Simulation summary

Q: What does MS2 give for GaMg6LiO8 [P4/mmm] (ε_[110] = -1%, uniaxial)?
A: The directional harmonic mean hole mass ⟨1/mh*⟩⁻¹ is 1.377 m₀.